| compound | symmetry | system | functional | remark | result |
|---|---|---|---|---|---|
| CKNS | Pbcm, #57 | +3% [100] uniaxial strain, lateral dimensions fixed | SCAN | doubtful | hole effective mass m_h* harmonically averaged over directions 1.584 m₀ |
| dry ice (CO2) | - | pressure: 1 GPa | rev-vdW-DF2 | doubtful | hole effective mass m_h* harmonically averaged over directions 4.010 m₀ |
| LaPtSbO6 | P312 | - | vdW-DF-C09 | doubtful | hole effective mass m_h* harmonically averaged over directions 2.400 m₀ |
| AlIn2Se2Te | Cm, #8 | (001) biaxial strain, ε = -3% | r²SCAN+D3(BJ) | - | hole effective mass m_h* harmonically averaged over directions 0.364 m₀; E_strained − E_unstrained 15.97 meV atom⁻¹; direction-averaged in-plane stress σ_ip (positive for tension) -2.932 GPa |